{"compound": "gas-phase protonolysis MoOCl₃ + CH₃CH(CH₃)OH → MoO(CH₃CH(CH₃)O)Cl₂ + HCl", "method": "ωB97X-D3(BJ)", "length of the newly formed Mo–O bond in the first product [Å]": 1.83, "MBO(Mo–O) for the new bond in the first product": 1.02, "charge on Mo in the first product from Hirshfeld population analysis [e]": 0.80, "newly formed H–Cl bond distance in product 2 [Å]": 1.28, "second-product Mayer bond order for the newly created H–Cl bond": 0.99}
{"compound": "product complex of the gas-phase protolysis MoO2(acac)2 + HI → MoO2(acac)I + Hacac", "system": "singlet; Hacac: acetylacetone (enol), acac: acetylacetonate", "method": "ωB97X-D3(BJ)", "Mo–O distance (bond broken in the reaction) [Å]": 2.40, "molybdenum-oxygen bond order from Mayer analysis for the bond that the reaction breaks": 0.17, "H–I distance (bond broken in the reaction) [Å]": 4.09, "hydrogen-iodine bond order from Mayer analysis for the bond that the reaction breaks": 0.00, "d(Mo–I) for the bond formed by the reaction [Å]": 2.68, "Mayer bond index of the Mo-I bond that the reaction creates": 1.06}
{"compound": "gaseous MoO2(NH2)(iPr-amd)⁺", "system": "doublet, cation of: amido(N,N'-diisopropylacetamidinato)dioxomolybdenum", "method": "ωB97X-D3(BJ)", "distance between the central Mo atom and a coordinating O atom [Å]": 1.665, "min. Mo-N distance (centre to ligand) [Å]": 1.916, "longest Mo(center)–N(ligand) distance [Å]": 2.273, "smallest N–Mo–N valence angle [deg]": 56, "largest N–Mo–N bond angle [deg]": 150, "smallest angle subtended at molybdenum by its nitrogen and oxygen neighbours [deg]": 89}
{"compound": "2nd TS of Mo-O scission in MoO₃ wet etching (etchant HBr, water solvent, cluster model MoO₂(OH)-OMoO₂OH)", "system": "3 further explicit waters, etchant at 1 mol/L, its parts already together, a path on which the metal first binds the new group; at this point: Mo-O breaks", "method": "B3LYP-D4/C-PCM", "remark": "the vibrations don't confirm a saddle", "d(Mo–O) for the bond to the leaving group [Å]": 3.146}